Calculated properties

VZnGa2 in I-4m2 by DFT (LDA) (remark: doubtful: it includes the strain energy of another functional's geometry) => formation energy -0.2 eV per atom
ordered In₀.₇₅Ga₀.₂₅Te₀.₅Se₀.₅ in Pm by PET-OMat-S+D3(BJ) (machine-learned potential) => formation energy -0.4 eV per atom
ordered Hg₀.₂Zn₀.₅Cd₀.₃S₀.₂Te₀.₈ in P1 by GAM => formation energy -0.3 eV per atom
Hf₄O₃N₂ in C2/m by MACE-MPA-0 (machine-learned potential) => formation energy -2.4 eV per atom
Sc3Pd2Al3Si in P-62m by WC (remark: doubtful: it includes the strain energy of another functional's geometry) => formation energy -0.8 eV per atom
MoSn₂O₆ in P4₂/mnm by DFT-HSE06 (remark: doubtful: it includes the strain energy of another functional's geometry) => formation energy -1.7 eV per atom
ordered InBiSSe₀.₅Te₁.₅ in Imm2 by MACE-MPA-0 (machine-learned potential) => formation energy -0.2 eV per atom
RhPSe in P2₁3 by DFT-r2SCAN => formation energy -0.7 eV per atom
TaAs in P6₃/mmc by DFT-r2SCAN => formation energy -0.5 eV per atom
SrPb₃O₄ in Pm3̄m by SCAN => formation energy -1.5 eV per atom
V2Al2B in Amm2 by PET-MAD-S 1.6 (machine-learned potential) => formation energy -0.1 eV per atom
Ca₃Pd₂Ag in P4/mmm by r2SCAN+SOC => formation energy -0.5 eV per atom
Mn₄Fe₇RhSi₄ in P4̄3m by PET-OMat-S (machine-learned potential) => formation energy -0.4 eV per atom
IrZn₂Ge in P6₃/mmc by MACE-MPA-0 (machine-learned potential) => formation energy -0.2 eV per atom
Ti₄WCo₃ in P4/mmm by DFT-r2SCAN => formation energy -0.2 eV per atom
Hf₂ZrIr₉ in P4/mmm by DFT (LDA) (remark: doubtful: it includes the strain energy of another functional's geometry) => formation energy -0.8 eV per atom
Ca₄AgCuN₂ in Amm2 by DFT-PBEsol => formation energy -0.6 eV per atom
InGaZnO4 in R3m by DFT-PBEsol => formation energy -1.7 eV per atom
ordered Sr₁.₅Ca₀.₅ScAg₄Ge₃ in Fmm2 by DFT-r2SCAN => formation energy -0.3 eV per atom
Pt5PdCu6 in P2/m by MACE-MPA-0 (machine-learned potential) => formation energy -0.1 eV per atom
CsRbPdH₂ in Cmcm by DFT (LDA) => formation energy -0.3 eV per atom
Co3Pt3Cu in R3m by DFT-PBEsol => formation energy 0.1 eV per atom
Zr2TiVN4 in R3m by DFT-r2SCAN => formation energy -1.7 eV per atom
ordered Ta₀.₅Nb₀.₅Mo₀.₅W₀.₅Se₄ in Pm by HSE06+D3(BJ) (remark: doubtful: it includes the strain energy of another functional's geometry) => formation energy -0.8 eV per atom